First-principles data

When the (0 1 0) surface plane of Ti₃CN₂ [Cmmm, orthorhombic] (12.7 Å film) is calculated with rev-vdW-DF2, the electronic DOS in a window of about ±0.2 eV centered on the Fermi energy is 0.370 states/eV per atom.
We ran GGA-PBEsol on a neutral Se vacancy in a sheet of PtSe2 (36-atom cell) and found that its calculated max. energy gap near EF is 0.704 eV and its calculated HOMO-LUMO gap is 0.704 eV.